DFT results

Rh(CH₂CHCH₂)(CO)₂(ads) → Rh(CH₂CHCH₂)(CO)(ads) + CO(ads) on H-covered Rh(211), initial H coverage 11.2 atoms nm⁻², supercell area of 1.07 nm² by rev-vdW-DF2 -> d(Rh–C) at the transition state for the bond being cleaved 2.53 angstrom, rigid-slab imaginary frequency at the first-order saddle point, given as a positive number 136 cm⁻¹, Bader charge on the adsorbate in the transition state (net) -0.29 e, zero-point energy correction to the forward activation energy -0.01 eV